{"formula": "InGaSe3", "sg": "R32", "case": "Si substituting for Ga, 1 in 6", "xc": "PET-OMat-S (machine-learned potential)", "substitutional energy [eV]": 0.74}
{"formula": "NbTi2N3", "sg": "Immm, #71", "xc": "PET-OMat-S (machine-learned potential)", "lowest ω_opt(Γ) (< 0 if imaginary) [cm⁻¹]": 91.76}
{"formula": "eta2-CuAl", "case": "(100)-oriented surface, 15.9 Å thick", "xc": "PBE", "specific surface energy [J/m^2]": 1.48}
{"formula": "SnTiSSe3", "sg": "Pm, #6", "case": "2D sheet, 2 layers thick", "xc": "r2SCAN+SOC", "calculated energy band gap [eV]": 0.00}
{"formula": "TaWTi2N4", "sg": "P3m1", "case": "O substituting for N (site 8 of 8), 12.5% O", "xc": "PBEsol", "electronic density of states near the Fermi level (within about 0.4 eV) [states/eV per atom]": 0.406}
{"formula": "In4AsP3", "sg": "P-43m", "xc": "PBE+D3(BJ)", "E_form [eV per atom]": -0.20}
{"formula": "tetragonal WSi2", "sg": "I4/mmm, #139", "case": "(110)-oriented surface, 11.4 Å thick", "xc": "PET-MAD-S 1.6 (machine-learned potential)", "specific surface energy [J/m^2]": 2.25}
{"formula": "antifluorite Li2Se", "case": "(111)-oriented surface, 6.9 Å thick", "xc": "PBEsol", "valence band maximum below the vacuum level [eV]": 4.65}
{"formula": "SnGeSiN4", "sg": "P21/m", "case": "(010) surface, 7.9 Å film", "xc": "r2SCAN+D3(BJ)", "remark": "doubtful: it includes the strain energy of another functional's geometry", "specific surface energy [J/m^2]": 2.18}
{"formula": "MoWS2Te2", "sg": "Cm, #8", "xc": "PET-OMat-S+D3(BJ) (machine-learned potential)", "bulk modulus B [GPa]": 49}
{"formula": "Al2NP", "sg": "R3m, #160", "case": "(11-20)-oriented surface, 5.2 Å thick", "xc": "vdW-DF", "electron affinity [eV]": 4.29}
{"formula": "Al5BN6", "sg": "R3, #146", "case": "In replacing Al (In(Al)) (site 3 of 3), substitution level 1/20", "xc": "PBEsol", "calculated largest energy gap near the Fermi level [eV]": 3.779, "calculated HOMO-LUMO gap [eV]": 3.779}
{"formula": "Ca6Cu3Al19Sn2", "sg": "Cmm2", "case": "middle pair", "xc": "PBEsol", "unit-cell edge length a [Å]": 5.940, "cell parameter along the b axis [Å]": 17.86, "c-axis lattice parameter [Å]": 11.35, "closest separation of the Sn atom pair [Å]": 4.186}
{"formula": "ordered Hf0.5Ti0.5Si", "sg": "Pmn21, #31", "case": "(100)-oriented surface, 9.2 Å thick", "xc": "vdW-DF-cx", "vacuum work function [eV]": 3.55}
{"formula": "1T-HfS2", "case": "2D sheet, 1-layer", "xc": "optB88-vdW", "energy of cleavage [J/m^2]": 0.39}
{"formula": "MoSeTe", "sg": "Pmn21, #31", "xc": "PBE+D3(BJ)", "electronic density of states near the Fermi level (within about 0.4 eV) [states/eV per atom]": 0.350}
{"formula": "NbH", "case": "(001) film, about 8 Å thick, with F for the outermost H", "xc": "PBE", "calculated energy band gap [eV]": 0.00}
{"formula": "Si2CGe", "sg": "Pmn21, #31", "case": "(110)-oriented surface, 9.2 Å thick", "xc": "PBE+D3(BJ)", "calculated energy band gap [eV]": 0.00}
{"formula": "InGaAsSb", "sg": "P3m1", "case": "(11-20) surface, 8.6 Å film", "xc": "PBEsol", "nearest-neighbor distance averaged over all atoms [Å]": 2.556, "slab thickness between the outermost nuclei [Å]": 7.610, "shortest interatomic distance d_min [Å]": 2.441}
{"formula": "Au2P3TeI2", "sg": "Pm, #6", "xc": "PBE", "E_form [eV per atom]": 0.04}
{"formula": "ilmenite-type NbLiO3", "case": "(0001)-oriented surface, 9.5 Å thick", "xc": "PBEsol", "valence band maximum below the vacuum level [eV]": 6.78}
{"formula": "TiVO4", "sg": "Pmn21", "case": "(100) surface, 4.4 Å film", "xc": "r²SCAN", "maximum site-projected spin moment [μB]": 0.733}
{"formula": "Pb2HfSnO6", "sg": "P4mm", "xc": "PBEsol", "unit-cell edge length a [Å]": 4.105, "c-axis lattice parameter [Å]": 8.235, "ρ [g cm⁻³]": 9.662, "nearest-neighbor distance averaged over all atoms [Å]": 2.138, "average distance d_avg from Hf to the 6 nearest atoms [Å]": 2.065}
{"formula": "In3Ga5Al2Sb10", "sg": "Pm", "xc": "PET-OMAD-S (machine-learned potential)", "volume per atom [Å³ per atom]": 30.4}